r²SCAN+rVV10 predicts that a (111)-oriented surface of CuAg2RbTe2 in C2/m has a surface energy of 0.37 J/m².
r²SCAN+rVV10 gives a (100)-oriented surface of chalcopyrite zinc germanium diarsenide a surface energy of 0.94 J/m².
r²SCAN+rVV10 predicts that the (331) surface of Sc6Mg2C in Fm-3m has a surface energy of 1.46 J/m².
r²SCAN+rVV10 gives a (10-11)-oriented surface of Zr3AlN2 in P6_3/mmc (remark: perhaps lowered by a distortion) a surface energy of 2.04 J/m².
r²SCAN predicts that the (20-3) surface of K4Be3O5 in C2/c has a surface energy of 0.59 J/m².
r²SCAN+rVV10 predicts that the (01-18) surface of MgHgSeS in R3m has a surface energy of 0.46 J/m².
r²SCAN gives a (116)-oriented surface of Ni4Mg2C in I4_1/amd (ISPIN = 1) a surface energy of 1.69 J/m².
r²SCAN+rVV10 gives the (100) surface of rock-salt BaO in Fm-3m a surface energy of 0.53 J/m².
r²SCAN predicts that a (111)-oriented surface of Zr15AgO32 in P1 has a surface energy of 1.29 J/m².
r²SCAN+rVV10 predicts that a (041)-oriented surface of V2TaC in Cmcm has a surface energy of 3.38 J/m².
r²SCAN gives a (411)-oriented surface of V5Ge3 in I4/mcm a surface energy of 2.01 J/m².
r²SCAN gives a (100)-oriented surface of AgPN2 in I-42d a surface energy of 1.64 J/m².
r²SCAN gives a (310)-oriented surface of TaNiO4 in I4_1md (remark: may be polar) a surface energy of 1.12 J/m².
r²SCAN predicts that the (011) surface of BaSr7Cu16Si8Se32 in I222 has a surface energy of 0.39 J/m².
r²SCAN+U predicts that the (10-1) surface of Y16TaMo15O48 in P-1 has a surface energy of 1.42 J/m².
r²SCAN+rVV10 predicts that a (22-1)-oriented surface of Al5Sb3Te3 in Cm has a surface energy of 0.71 J/m².